First-principles data

Calculations on NbNi (Pmma, no. 51) with r²SCAN+rVV10 yield a volume of 14.0 Å³/atom.